- MnPd6In in P4/mmm, Tl substituting for In, 1 in 4: SevenNet-l3i5 (machine-learned potential) substitutional energy 0.95 eV
- zirconium monotelluride (ZrTe) in P-6m2, #187, Cd substitutional on Zr (Cd_{Zr}), 1 in 18: r²SCAN+SOC (remark: doubtful: it includes the strain energy of another functional's geometry) substitutional energy 2.81 eV